GaInO3 (gallium indium oxide) (P6_3/mmc) (lattice fixed to that of ScInO3) was studied in DFT-PBEsol, where its theoretical direct gap E_g,dir equals 0.986 eV. Measurements on unstrained GaInO3 (β-Ga2O3 type, C2/m) find a band gap of 3.3 eV (approximate).
w-indium nitride ((10-10) in-plane biaxial strain of +0.75%) was studied in mBJ, where its theoretical direct gap E_g,dir equals 0.768 eV. When unstrained InN (wurtzite, P63mc) is measured, the band gap is 0.7 eV (298 K, approximate).
InGaAlP3 (indium gallium aluminum phosphide) (P3m1) ((11-20) in-plane biaxial strain of +2.25%) was studied in DFT (LDA), where its theoretical direct gap E_g,dir equals 0.787 eV.
Within mBJ, NaLiNb2O6 (R3) (+3.6% biaxial strain in the (0001) plane, other dimensions held) is found to have a theoretical direct gap E_g,dir of 3.747 eV.